DFT results

- RbCuO2 (C2/c): r2SCAN lattice parameter along the a axis 6.708 angstrom, lattice constant b 9.250 angstrom, lattice constant c 5.302 angstrom, D_calc 3.810 g/cm³, mean nearest-neighbor separation 2.080 angstrom, β angle of the conventional unit cell 106.4 degrees
- Ga2AlNP2 (Cm), neutral P vacancy (site 3 of 4), 36-atom cell: HSE06 calculated width of the largest electronic gap close to EF 0.570 eV, calculated gap between the highest occupied and lowest unoccupied levels 0.000 eV